Calculated properties

Within PBEsol, the O-decorated Σ3(110) twist GB in bcc-Mo (1.19 solutes per nm² of boundary) (remark: the same calculation in r2SCAN missed its lab check) is found to have a min. E_seg, E(most stable segregation site) − E(most stable site in bulk Mo) of -1.41 eV.